- bare, unpassivated (110) NiAl, surface Ni atom (bonded to 6 Al and 4 Ni, and to Cl of the adsorbate; 0.2 Å below the adsorbate-free surface's top heavy atom; one of 3 alike) beside reacted WCl6 (split into Cl4W (on Al and Ni) and 2 × Cl (on Al and Ni)), coverage = 1.08/nm2: r2SCAN+rVV10 (remark: other products may be lower) Ni-Al bond length (min) 2.38 Å, length of the longest nickel–aluminum bond 2.64 Å, shortest Ni-Ni bond distance 2.77 Å, largest bonded Ni–Ni distance 2.88 Å, Ni–Cl(ads) bond length 2.37 Å